Calculated properties

Compound & Symmetry & System & Functional & Computed band gap [eV] & experiment \\
\hline
purple plague (AuAl2) & Fm-3m & +4.5% shear strain between [001] and [110] & HSE & 0.00 & unstrained AuAl2 (Fm-3m): band gap 0 eV (a metal, no gap) \\
Sn3C2Si3 & No. 156 & - & HSE & 0.00 & - \\
GeBiSe & C2/m & - & HSE06+D3(BJ) & 0.24 & - \\
La2Zn5Sn3 & No. 115 & lattice fixed to that of La2Zn5Ga3 & GGA-PBEsol & 0.00 & - \\
LiLa2RuO6 & C2/m & -2.4% biaxial strain in the (001) plane & HSE & 2.18 & - \\
spinel ZnTi2O4 & - & - & BEEF-vdW & 0.00 & - \\
Sn3P4 & No. 215 & - & DD-RSH-CAM & 1.40 & - \\
SnPt4S10 & No. 12 & - & mBJ & 1.46 & - \\